Relaxed structures from a DFT study of N on O's site next to a vacancy of Al in Al2O3 (C2/m); on the Al site with 4 O at a mean 1.77 Å and the O site with 3 Al at a mean 1.83 Å

They can include metastable forms, forms that only their symmetry keeps from distorting, and reference structures, such as a clean host or a free molecule. Many lattices were held, and may come from another functional. Learned potentials proposed many of the starting structures, and made any amorphous part.

A supercell with the defect (75 Al, 1 N and 113 O atoms, charge -2, net moment 2 μB), relaxed in HSE06:
189
Lattice="1.3533 11.64 -5.4554 -10.4556 5.82 -5.4297 3.1978 7.275 10.8979" pbc="T T T"
Al -9.09 17.448 -10.82
Al -8.454 14.631 -9.293
O -8.052 11.59 -7.571
O -8.051 14.491 -7.577
N -8.028 17.451 -7.455
Al -5.189 13.075 -7.046
Al -5.205 15.993 -7.037
O -4.242 11.635 -6.759
O -4.272 14.542 -6.761
Al -8.34 13.032 -6.451
Al -8.349 10.127 -6.44
Al -2.423 14.545 -6.446
Al -8.346 15.872 -6.399
O -6.501 10.178 -5.804
O -6.507 13.076 -5.814
O -6.51 15.987 -5.799
O -6.507 18.935 -5.789
O -0.573 11.63 -5.659
O -8.477 8.708 -5.062
O -2.604 10.167 -5.061
O -8.496 11.617 -5.073
O -2.6 13.102 -5.088
O -8.491 14.517 -5.056
O -2.595 16.009 -5.074
Al -6.743 5.819 -4.41
Al -6.661 8.731 -4.428
Al -0.803 10.191 -4.402
Al -6.662 11.634 -4.438
Al -0.806 13.059 -4.401
Al -6.652 14.545 -4.418
Al -6.669 17.482 -4.431
Al -6.652 20.419 -4.406
O 1.033 10.205 -4.251
O 1.03 13.04 -4.251
O -4.825 8.734 -4.099
O -4.827 11.64 -4.131
O -4.822 14.573 -4.135
O -4.821 17.492 -4.114
Al -3.898 13.103 -3.861
Al -3.898 7.272 -3.821
Al -3.889 10.194 -3.811
Al -3.883 16.028 -3.816
O -6.984 4.359 -3.279
O -6.988 7.278 -3.281
O -1.072 8.704 -3.304
O -6.966 10.187 -3.296
O -6.94 13.096 -3.293
O -1.069 14.546 -3.316
O -6.968 16.02 -3.302
O -6.961 18.947 -3.299
O -1.147 11.621 -3.239
O -3.467 13.114 -2.189
O -3.507 4.378 -2.121
O -3.501 7.279 -2.11
O -3.504 10.194 -2.105
O -3.499 16.022 -2.112
O -3.505 18.942 -2.114
Al -0.653 5.737 -1.612
Al -6.568 7.283 -1.582
Al -0.665 8.681 -1.605
Al -6.563 10.199 -1.587
Al -0.632 11.612 -1.585
Al -6.531 13.111 -1.564
Al -0.665 14.551 -1.613
Al -6.564 16.04 -1.59
Al -0.673 17.458 -1.617
Al -6.56 18.994 -1.59
Al -6.583 21.988 -1.601
O 0.259 4.256 -1.337
O -5.647 5.821 -1.29
O 0.266 7.216 -1.317
O -5.642 8.735 -1.294
O 0.294 10.134 -1.327
O -5.63 11.639 -1.292
O 0.284 13.093 -1.33
O -5.636 14.59 -1.298
O 0.271 16.011 -1.335
O -5.648 17.512 -1.309
O -5.651 20.477 -1.321
Al -3.796 5.822 -0.976
Al -3.797 8.754 -0.971
Al -3.771 11.706 -0.959
Al 2.102 13.204 -0.953
Al -3.781 14.509 -0.952
Al -3.805 17.465 -0.973
Al -3.807 20.406 -0.983
O -1.972 2.904 -0.383
O -1.954 5.801 -0.368
O -1.956 8.705 -0.362
O -7.883 10.187 -0.362
O -1.907 11.576 -0.356
O -7.9 13.104 -0.439
O -1.917 14.621 -0.369
O -1.96 17.485 -0.365
O -3.833 13.101 0.237
O -3.95 7.276 0.388
O -3.939 10.187 0.39
O 1.959 11.646 0.372
O 1.946 14.566 0.372
O -3.943 16.014 0.385
O -3.954 18.925 0.378
O -3.928 21.834 0.385
Al -2.095 4.333 0.982
Al -2.111 7.263 0.997
Al -2.111 10.193 0.993
Al -8.06 11.648 0.973
Al -2.204 13.098 1.016
Al -2.108 16.006 0.995
Al -2.107 18.917 0.999
O -0.256 4.3 1.31
O -0.265 7.245 1.309
O -0.259 10.17 1.31
O -0.29 13.1 1.312
O -0.258 16.027 1.328
O -6.162 17.404 1.342
O -0.255 18.923 1.322
O -6.157 20.381 1.338
O -6.162 8.807 1.353
O -6.295 11.664 1.437
O -6.294 14.537 1.434
Al 0.653 2.785 1.592
Al 0.653 5.768 1.589
Al -5.252 7.331 1.632
Al 0.651 8.708 1.605
Al -5.228 10.32 1.634
Al 0.638 11.647 1.605
Al 0.637 14.553 1.62
Al -5.235 15.888 1.627
Al 0.684 17.471 1.622
Al -5.256 18.891 1.617
O -2.407 5.803 2.126
O -2.4 8.72 2.132
O -2.392 11.625 2.149
O -2.387 14.571 2.148
O 3.41 16.029 2.134
O -2.398 17.47 2.141
O -2.406 20.363 2.149
Al -6.49 13.101 2.575
O 1.048 2.931 3.306
O 1.049 5.82 3.29
O 1.045 8.744 3.3
O -4.79 10.203 3.34
O 1.051 11.648 3.312
O -4.848 13.09 3.33
O 1.044 14.544 3.324
O -4.794 15.975 3.333
O 1.081 17.46 3.328
O 1.081 20.37 3.318
Al -2.028 8.733 3.843
Al -2.011 11.645 3.848
Al -2 14.555 3.848
Al -1.996 17.467 3.851
O -1.092 7.276 4.117
O -1.09 10.184 4.137
O -6.915 11.785 4.134
O -1.079 13.096 4.147
O -6.915 14.399 4.131
O -1.072 16.008 4.149
Al 0.747 4.39 4.428
Al 0.756 7.282 4.419
Al 0.747 10.194 4.444
Al -5.047 11.657 4.469
Al 0.761 13.098 4.467
Al -5.043 14.522 4.466
Al 0.769 16.009 4.465
Al 0.868 18.914 4.456
O -3.309 8.733 5.102
O 2.574 10.204 5.066
O -3.276 11.638 5.122
O 2.599 13.107 5.081
O -3.273 14.549 5.118
O 2.577 16.002 5.072
O 0.583 5.829 5.785
O 0.581 8.742 5.787
O 0.598 11.652 5.818
O -5.326 13.091 5.757
O 0.603 14.54 5.836
Al 2.396 8.739 6.402
Al 2.459 14.55 6.435
Al -3.465 10.18 6.474
Al 2.448 11.616 6.462
O -1.621 10.186 6.793
O -1.651 13.1 6.8
Al -0.673 8.736 7.072
Al -0.699 11.652 7.067
O 2.198 7.282 7.484
O 2.06 10.179 7.584
O 2.156 13.079 7.578
Al 2.525 10.021 9.276
